| compound | functional | remark | segregation energy from the same defect in bulk WSi2 (negative if bound) [eV] |
|---|---|---|---|
| diffusion of the Si self-interstitial along the (112)[1-10] symmetric tilt grain boundary in C11b WSi2 | DFT (PBEsol) | not checked against measurements | -4.97 |